Simulation summary

Calculations on a Ga atom (neighbours O at 1.89, 1.90, 1.98 and 2.08 Å; H at 1.69 Å; nearest metal Ga at 3.09 Å; 1.69 Å from the defect) at an O vacancy holding two H (charge +2; as one H on metal and a hydroxyl; the missing O was bonded to 1 In and 2 Ga; nearest metals Ga at 1.9 Å, Ga at 2.1 Å, In at 2.3 Å, Zn at 2.9 Å and Zn at 3.1 Å) in amorphous InGaZnO4 with DFT (r2SCAN) (remark: not checked against measurements; a learned potential made the glass; includes a lasting rearrangement of the glass; without the cell's charged background, about 0.2 eV higher per unit of positive charge; with the core hole its sign may differ) yield a ΔEB(Ga 1s, initial state) with respect to the pristine-film Ga average of 0.53 eV and an initial-state chemical shift of the Ga 1s XPS binding energy from the same atom's defect-free value of 0.30 eV.